Simulation summary

We ran DFT (r2SCAN) on Ba3In2O5F2 (No. 139) and found that its electron effective mass in the lightest direction is 0.28 m_0, its maximum directional electron effective mass is 1.03 m_0, its energy of the next band above the CBM at the same k-point, relative to the CBM is 1.26 eV, its closest approach in energy of the next band to the lowest conduction band in the vicinity of the CBM is 1.16 eV, its energy separation between the CBM and the opposite-spin conduction band edge is 0.00 eV and its effective hole mass m_h* along the direction of smallest mass is 0.55 m_0.